P on Si's site in TiSi2 [Fddd] (with a the shortest axis and c the longest) was studied in RPBE (remark: not checked against measurements), where its formation energy relative to that of P's most stable site (extreme Ti-rich limit, where a native defect costs no energy) equals 0.00 eV, its formation energy relative to that of P's most stable site (extreme Si-rich limit, where a native defect costs no energy) equals 0.00 eV and its formation energy relative to that of P's most stable site (chemical potentials midway between their two extremes) equals 0.00 eV.

Phosphorus at the silicon position in orthorhombic NiSi (nickel monosilicide) [#62] was studied in RPBE (remark: not checked against measurements), where its formation energy relative to that of P's most stable site (extreme Ni-rich limit, where a native defect costs no energy) equals 0.00 eV, its formation energy relative to that of P's most stable site (extreme Si-rich limit, where a native defect costs no energy) equals 0.04 eV and its formation energy relative to that of P's most stable site (chemical potentials midway between their two extremes) equals 0.00 eV.

Within r2SCAN, phosphorus at the nickel position in orthorhombic Ni$_2$Si (dinickel silicide) [#62] (Ni 4c site with nearest-neighbor Si at 2.29 Å) (remark: not checked against measurements) is found to have a formation energy relative to that of P's most stable site (extreme Ni-rich limit, where a native defect costs no energy) of 4.09 eV, a formation energy relative to that of P's most stable site (extreme Si-rich limit, where a native defect costs no energy) of 0.74 eV and a formation energy relative to that of P's most stable site (chemical potentials midway between their two extremes) of 2.42 eV.